Calculated properties

Task: estimate the PBEsol result for Cu grain-boundary diffusion in the (11-23)[1-100] symmetric tilt GB of HCP Ru (remark: the same calculation in r2SCAN missed its lab check).
Answer: diffusion activation energy along [1-100], including any defect formation 1.89 eV, diffusion activation energy along [11-2-2], including any defect formation 2.69 eV, minimum activation energy over directions, referenced to bulk diffusion -3.13 eV and E_a,gb(min) − E_a,bulk + ΔE_seg -3.80 eV

Q: What does PBEsol ΔSCF on HSE06 geometries give for an O atom (bonded to 2 Ga at 1.88 to 2.13 Å, 1 Al at 1.94 Å and 1 In at 2.42 Å; 2.8 Å from the defect's centre; 0.2 Å into the amorphous InGa3Zn2O8 from the interface) at an O vacancy with added Cl (charge +1; 0.8 Å into the amorphous InGa3Zn2O8 from the interface) in a stack of bilayer of a-Al2O3 on top of a-InGa3Zn2O8 (remark: atoms' shifts narrowly missed their lab check; one small model of the interface)?
A: The O 1s binding energy shift with respect to the same atom without the defect is 0.48 eV, the initial-state O 1s binding energy shift relative to the same atom in the defect-free structure is 0.57 eV and the final-state (screening) contribution to the O 1s binding energy shift relative to the same atom in the defect-free structure is -0.09 eV.

Q: What does ωB97X-D3(BJ) give for gaseous Nb(N(CH3)2)F4?
A: The μ is 4.83 D.

Q: What does r2SCAN give for silver atom in place of scandium at the Σ5 [001](210) symmetric tilt grain boundary in L12 Al3Sc (replacing Sc at the most open boundary site, coverage of one solute atom per 1.12 nm²) (remark: not checked against measurements; the solute relaxes over 1 Å off that site)?
A: The bulk-to-segregation-site energy difference for the solute, substitutional in bulk Al3Sc as reference (negative = exothermic segregation) is -0.71 eV.

Task: estimate the r2SCAN with half a core hole result for an O atom (neighbours Ga at 1.79 Å (which has 4 O), In at 2.09 Å (5 O), In at 2.10 Å (6 O)) in a-In–Ga–Zn–O with cation ratio In:Ga:Zn = 4:1:1 (defect-free, melt-quenched sample 2, broadened by 1 eV, energy scale aligned to the experimental peak of ZnO) (remark: such values missed their lab check; a learned potential made the glass).
Answer: rising-edge energy at 0.25 Mb in the O K-edge absorption spectrum 532.18 eV, spectral centroid E_c of the oxygen K-edge absorption in the range 528 to 548 eV 539.13 eV, 1st peak energy in O K-XANES (of 3 peaks) 535.0 eV, O K-edge absorption peak energy (2nd of 3 peaks) 538.8 eV and O K-edge absorption peak energy (3rd of 3 peaks) 544.3 eV

Task: estimate the transition-state theory on r2SCAN+rVV10 result for the reaction O-WCl4* + SiH4 → O-WHCl3* + SiH3Cl (ligand swap with a co-reactant; following O-H* + WCl5 → O-WCl4* + HCl; the grafted W is bonded to one O and one OH of the surface) on low-cristobalite SiO2(101) with 4.9 single silanol groups per square nanometre (surface supercell of 1.63 nm²) (remark: not checked against measurements).
Answer: log10 r (r in s⁻¹ per free site), from the gas phase at 1 Torr and 100 °C -4.9, log10 r (r in s⁻¹ per free site), from the gas phase at 1 Torr and 200 °C -3.2, log10 r (r in s⁻¹ per free site), from the gas phase at 1 Torr and 300 °C -2.0, log10 r (r in s⁻¹ per free site), from the gas phase at 1 Torr and 400 °C -1.1, lg(k/s⁻¹), adsorbed state → TS, at 100 °C 0.7 and lg(k/s⁻¹), adsorbed state → TS, at 200 °C 3.2

Q: What does r2SCAN give for a pair of substitutional P and S atoms on the Cu sublattice of Cu [Fm-3m] (supercell of 108 sites, pair distance 4.44 Å, ideal sites 4.37 Å apart, 2 shared host neighbours) (remark: this method missed its lab check on indium's pairs in Cu and Ag)?
A: The binding energy (positive for attraction) is -0.069 eV.

Task: estimate the scalar-relativistic r2SCAN result for a two-atom system of uncharged Ru and Au in free space (most stable electronic state found).
Answer: HOMO energy at 1.5 Å -4.25 eV, HOMO energy at 1.6 Å -4.20 eV, HOMO energy at 1.8 Å -3.64 eV, HOMO energy at 2 Å -3.84 eV, HOMO energy at 2.2 Å -4.09 eV and HOMO energy at 2.4 Å -4.34 eV

Q: What does harmonic transition-state theory on rev-vdW-DF2 give for decomposition of surface-bound CNH to CN* and H* on Ru/Si-terminated CsCl-type RuSi (110) (remark: this method missed its lab check on barriers)?
A: The lg(k_fwd/s⁻¹) at 200 °C is 0.8, the lg(k_fwd/s⁻¹) at 300 °C is 2.8, the lg(k_fwd/s⁻¹) at 400 °C is 4.2 and the log₁₀(k_−1/s⁻¹), reverse step, per site with θ = 1 for each reacting adsorbate, T = 300 °C is 6.2.

Q: What does HSE06 on r2SCAN geometries give for an O atom (bonded to 2 In and 2 Zn; 2.69 Å from the defect) at interstitial H (charge +1; as a hydroxyl; nearest metals Zn at 2.5 Å, Zn at 2.5 Å, In at 2.8 Å, In at 2.9 Å and In at 3.1 Å) in amorphous InZnO_x (In/Zn = 1/1) (remark: such values missed their lab check; a learned potential made the glass)?
A: The ¹⁷O quadrupole coupling C_Q (eQV_zz/h) is 3.69 MHz.

Task: estimate the transition-state theory on rev-vdW-DF2//r2SCAN+rVV10 result for the reaction O-H* + Hf(OtBu)4 → O-Hf(OtBu)3* + tBuOH (Hf(OtBu)4 = tetrakis(tert-butoxo)hafnium) at a full inhibitor layer of trimethoxy(propyl)silane (bound by Si(nPr)(OMe)3 + H* → SiC5H13O2* + CH4O; 2.5 per nm²) on a-HfO2 with an OH site density of 6.7 sites/nm² (surface cell area 1.19 nm², p = 10 Pa) (remark: not checked against measurements; crowded by its periodic images; from a constrained structure, not a true saddle; one patch of a glass that a learned potential made; the final products' energy is unknown; with estimated vibrations).
Answer: log10 of the net rate per site in s⁻¹ at 150 °C, for this reaction in the absence of competing ones -55.9, log10 of the net rate per site in s⁻¹ at 250 °C, for this reaction in the absence of competing ones -46.8 and log10 of the net rate per site in s⁻¹ at 350 °C, for this reaction in the absence of competing ones -40.6

Q: What does r2SCAN + spin-orbit coupling + Boltzmann transport with a constant mean free path give for Ru2Mg3 [P4132] (DFT-r2SCAN optimised crystal structure) (remark: not checked against measurements)?
A: The transverse orbital magnetoresistance Δρ/ρ at Bλ = 100 T nm (averaged over three axes) is 1.4 %, the transverse orbital magnetoresistance Δρ/ρ at Bλ = 1000 T nm (averaged over three axes) is 43 %, the orbital contribution to the longitudinal magnetoresistance at Bλ = 100 T nm, averaged over x, y and z is 0.52 % and the orbital contribution to the longitudinal magnetoresistance at Bλ = 1000 T nm, averaged over x, y and z is 9.8 %.

Task: estimate the CCSD(T)//ωB97X-D3(BJ) result for the gas-phase dissociative electron attachment e⁻ + WCpH2 → WCpH⁻ + H (remark: not checked against measurements; a ground state's spin is unsure).
Answer: thermochemical threshold at 0 K 1.98 eV

Q: What does HSE06 on r2SCAN geometries give for an In atom (neighbours O at 2.14, 2.14, 2.21 and 2.27 Å; nearest metal In at 3.40 Å; 2.09 Å from the defect) with the most spin in its sphere at an O vacancy holding two H (charge +1; as H2; the missing O was bonded to 2 In and 2 Zn; nearest metals In at 2.1 Å, Zn at 2.3 Å, In at 2.6 Å, Zn at 3.0 Å and Ga at 3.4 Å) in a-In–Ga–Zn–O with cation ratio In:Ga:Zn = 1:1:2 (remark: a learned potential made the glass; it may ionize in a larger cell; this form is never the stable one in HSE06)?
A: The s-orbital spin population in the atom's PAW sphere is 0.202 electrons, the p component of the local spin magnetization in the PAW sphere is 0.074 electrons and the n_d↑ − n_d↓ in the atom's PAW sphere is 0.009 electrons.

Q: What does HSE06 on r2SCAN geometries give for an O atom (neighbours Zn at 1.96 Å (which has 4 O), Zn at 2.02 Å (4 O), Zn at 2.02 Å (5 O), In at 2.16 Å (5 O); 2.48 Å from the defect) at interstitial H (charge 0; as H on metal; nearest metals Zn at 1.7 Å, In at 2.1 Å, In at 2.5 Å, Zn at 2.9 Å and Zn at 3.0 Å) in amorphous InZnO_x (In/Zn = 1/2) (remark: a learned potential made the glass; the structure isn't a minimum in HSE06; this form is never the stable one in HSE06)?
A: The isotropic ¹⁷O hyperfine constant a_iso is -27.8 MHz, the smallest-magnitude principal value of the ¹⁷O hyperfine tensor is -2.6 MHz, the ¹⁷O hyperfine tensor eigenvalue of second-largest magnitude is -2.6 MHz and the largest-magnitude ¹⁷O A-tensor principal component is -78.3 MHz.

Task: estimate the r2SCAN+rVV10 result for an Al atom (in C2H6Al; bonded to 2 C, and to 2 O of the surface) of reacted AlMe3 (split into C2H6Al (on O) and CH3 (on Mo)) on Mo(110), with half a layer of O in threefold hollows (2×1) (coverage 0.89 per nm²) (remark: other products may be lower).
Answer: Al-C bond length (min) 1.95 angstrom, Al-C bond length (max) 1.96 angstrom, Al(adsorbate)-O(surface) bond distance 1.88 angstrom and height z (z = 0 at the top heavy atom of the adsorbate-free surface) 1.5 angstrom

Q: What does RPBE//rev-vdW-DF2 give for cyclo[C(CH2CH3)CH2CH2CH2CH2]* -> cyclo[C(CH2CH3)CH2CH2CH2CH]* + H* on Si-terminated CoSi2(111)?
A: The activation barrier relative to the adsorbed reactant is 1.06 eV.

Q: What does PBE0-D3(BJ) give for gaseous Rh(hfac)(CO)2 (hfac: hexafluoroacetylacetonate)?
A: The molecular dipole moment is 0.53 D, the highest occupied molecular orbital (HOMO) level is -7.58 eV, the theoretical energy gap between the HOMO and LUMO is 4.64 eV, the zero-point energy is 224.3 kJ/mol and the S°(298 K) is 555 J/(mol K).

Task: estimate the r2SCAN+rVV10//rev-vdW-DF2 result for the conversion of cyclic BBB to open-chain BBB (both adsorbed) on Rh(211) (remark: the same calculation in rev-vdW-DF2 missed its lab check; the saddle has no imaginary mode on a rigid slab; the barrier may be too low, as DFT didn't follow the whole path; the slab's lower magnetic state isn't used).
Answer: activation barrier relative to the adsorbed reactant 0.10 eV

Q: What does PBE0-D3(BJ)//ωB97X-D3(BJ) give for WCl5 + CH3 → WCl4 + CH3Cl (abstraction, gas phase) (remark: the same calculation in ωB97M-V missed its lab check on activation energies; strong spin-orbit coupling is left out)?
A: The activation enthalpy at 298 K relative to the separated reactants on the triplet surface is -3.7 kJ/mol.

Task: estimate the RPBE-D3//r2SCAN+rVV10 result for ZrCl4 on GaN(0001) with the top Ga atoms 75% OH- and 25% H2O-covered (not dissociated, surface concentration 0.95E14 cm-2) (remark: not checked against measurements; partly dissociated, with a bond stretched by over 18%; the slab has an unscreened polarization field; the surface is metastable, as it has a lower form; at best metastable, as a reacted form is lower in r2SCAN+rVV10).
Answer: adsorption energy (negative if bound) -1.22 eV

Task: estimate the PBEsol ΔSCF on HSE06 geometries result for a Si atom (bonded to 3 N at 1.76 to 1.84 Å; 1.4 Å from the defect's centre; 1.3 Å into the amorphous Si3N4 from the interface) at an O vacancy (charge 0; 0.4 Å into the amorphous Si3N4 from the interface) in a stack of SiO2/Si3N4 (remark: atoms' shifts narrowly missed their lab check; one small model of the interface; the frozen core made Si's shifts 12% too large in test molecules).
Answer: Si 2p XPS peak shift toward higher binding energy from the average position inside the amorphous Si3N4 before the defect is introduced 0.30 eV, initial-state component of the Si 2p binding-energy shift, referenced to the average peak position inside the pristine a-Si3N4 0.56 eV and core-hole relaxation contribution to the Si 2p chemical shift vs. the defect-free a-Si3N4 interior average -0.26 eV

Q: What does LAK give for Bi2Pd2Sr [P21/m] (geometry optimized at the r²SCAN level, axis convention b < a < c) (remark: without dispersion, so weakly bound layers or chains may lie too far apart)?
A: The constant-mean-free-path ρλ (harmonic mean over the three principal axes) is 19.6 ×10⁻¹⁶ Ω m².

Q: What does r2SCAN+rVV10 give for a free-standing (100) film of 6 cation layers cut from β (C2/m) Ga2O3 (indexed on a 12.2 × 3.0 × 5.8 Å cell, 2×1 cell, with 2 × (O replaced by 2 F) on each face per 35 Å² cell) (remark: not checked against measurements)?
A: The cation-plane spacing d(1–2), numbered from the outermost plane, mean of top and bottom is 2.988 angstrom, the cation-plane spacing d(2–3), numbered from the outermost plane, mean of top and bottom is 2.970 angstrom and the cation-plane spacing d(3–4), numbered from the outermost plane, mean of top and bottom is 2.970 angstrom.

Task: estimate the optB88-vdW//r2SCAN+rVV10 result for (cyclopentadienyl)tris(dimethylamido)hafnium adsorbed on a full inhibitor layer of butylphosphonic acid (bound by BuPO3H2 → PC4H10O3* + ½ H2; 5.4 per nm²), less one molecule per cell, on bare W(110) (1.48 nm² cell) (remark: not checked against measurements; the reference layer relaxed to a lower form).
Answer: molecular ΔE_ads (negative for binding) -0.80 eV

Q: What does r2SCAN ΔSCF on r2SCAN+rVV10 geometries give for a C atom (bonded to H, C and 2 Co) of intact adsorbed dicobalt hexacarbonyl tert-butylacetylene on bare non-crystalline InGaZnO4 (surface coverage 0.86 nm⁻²) (remark: not checked against measurements; one small patch, and a learned potential made the glass)?
A: The core-level C 1s binding-energy shift (relative to C bonded to H, C and 2 Co in gaseous CCTBA) is -0.19 eV, the initial-state part of the C 1s shift (relative to C bonded to H, C and 2 Co in gaseous CCTBA) is 0.71 eV and the final-state (screening) part of the C 1s shift (relative to C bonded to H, C and 2 Co in gaseous CCTBA) is -0.90 eV.

Task: estimate the PBE0-D3(BJ)//ωB97X-D3(BJ) result for the splitting of a free AlH2F molecule into neutral AlH2 and F fragments (remark: not checked against measurements).
Answer: bond dissociation energy (BDE) at 0 K 6.52 eV

Task: estimate the transition-state theory on HSE06-D3(BJ)//r2SCAN+rVV10 result for the reaction GeH3CH3(g) → GeH2CH3* + H* (dissociative adsorption) at two neighbouring rebonded atoms at a step's foot (bare Si and bare Si) on otherwise H-covered Si(001)-2×1 with rebonded SB steps (4.73 nm² cell) (remark: r2SCAN+rVV10 missed its lab check on barriers).
Answer: lg(k/s⁻¹), adsorbed state → TS, at 800 °C 11.7 and lg(k/s⁻¹), adsorbed state → TS, at 1000 °C 11.8

Q: What does r2SCAN give for an O atom (bonded to 1 Ga and 3 Zn; 3.43 Å from the defect) at an O vacancy (charge 0; the missing O was bonded to 1 In, 1 Ga and 2 Zn; nearest metals Ga at 1.6 Å, Zn at 1.7 Å, In at 2.4 Å, Zn at 2.6 Å and Zn at 3.3 Å) in a-In–Ga–Zn–O with cation ratio In:Ga:Zn = 1:1:4 (remark: such values missed their lab check; a learned potential made the glass)?
A: The ¹⁷O quadrupole coupling C_Q (eQV_zz/h) is 2.52 MHz and the asymmetry parameter η of the electric field gradient tensor is 0.54.

Task: estimate the transition-state theory on r2SCAN+rVV10 result for the reaction O-H* + MoO2Cl2 → O-MoO2Cl* + HCl at a full inhibitor layer of (dimethylamino)trimethylsilane (bound by SiMe3(NMe2) + H* → SiC3H9* + C2H7N; 2.7 per nm²) on a-Al2O3 with an OH site density of 7.2 sites/nm² (surface cell area 1.11 nm², p = 10 Pa) (remark: not checked against measurements; one patch of a glass that a learned potential made; the slab has a lower form; with estimated vibrations).
Answer: log10 of the net rate per site in s⁻¹ at 250 °C, for this reaction in the absence of competing ones -2.6, log10 of the net rate per site in s⁻¹ at 400 °C, for this reaction in the absence of competing ones -2.2 and log10 of the net rate per site in s⁻¹ at 550 °C, for this reaction in the absence of competing ones -1.9

Task: estimate the LAK on r2SCAN geometries result for an O atom (bonded to 1 In and 3 Zn; 2.93 Å from the defect) at an O vacancy holding two H (charge 0; as two H on metals; the missing O was bonded to 2 In and 2 Zn; nearest metals In at 2.1 Å, Zn at 2.2 Å, Zn at 2.3 Å, In at 2.3 Å and Zn at 3.3 Å) in amorphous In-Zn oxide (In:Zn = 2:1) (remark: such values missed their lab check; a learned potential made the glass).
Answer: ¹⁷O quadrupole coupling C_Q (eQV_zz/h) -1.53 MHz

Task: estimate the HSE06 + transition-state theory with r2SCAN prefactors result for O-vacancy defect in an a-Ga-Zn-O film composition of Ga:Zn = 1:1 (atomic) (sample #7, 162 atoms) (remark: a learned potential made the glass; not checked against measurements).
Answer: log10 D (cm²/s) at 100 °C, q = +2 -24.2, log10 D (cm²/s) at 200 °C, q = +2 -19.2, log10 D (cm²/s) at 300 °C, q = +2 -16.0 and log10 D (cm²/s) at 400 °C, q = +2 -13.9